Computed values

Cs$_4$Fe$_2$O$_5$ (space group C2/c); r2SCAN+U+rVV10; net magnetic moment 0.00 μB per atom
Pr$_4$SnTe$_3$ (space group I4/mmm); DFT (r2SCAN) (remark: 4f moments left out); net magnetic moment 0.00 μB per atom
α-GeSe (space group Pnma); vdW-DF3-opt2; net magnetic moment 0.00 μB per atom
ordered InSb$_{0.75}$P$_{0.25}$ (space group Pmm2); r2SCAN+rVV10; net magnetic moment 0.00 μB per atom
Mg3P2 (space group P42/nmc); r2SCAN+rVV10; net magnetic moment 0.00 μB per atom
EuB2O4 (space group Pbcn); DFT (r2SCAN) (remark: the magnetic order is undecided); net magnetic moment 1.00 μB per atom
BiCu$_3$Se$_4$ (space group I$\bar{4}$2m); r2SCAN+rVV10; net magnetic moment 0.00 μB per atom
Zr$_4$Rh$_7$Si$_6$ (space group Im$\bar{3}$m); DFT (r2SCAN); net magnetic moment 0.00 μB per atom
Hf$_3$SnN (space group Cmcm); DFT (r2SCAN); net magnetic moment 0.00 μB per atom
Bi$_2$O$_2$(SO$_3$) (space group Pc); DFT (r2SCAN); net magnetic moment 0.00 μB per atom
CaTa2Ru3 (space group P-3m1); DFT (r2SCAN); net magnetic moment 0.00 μB per atom
Sr$_2$AmZrO$_6$ (space group P4/mmm); DFT (r2SCAN); net magnetic moment 0.00 μB per atom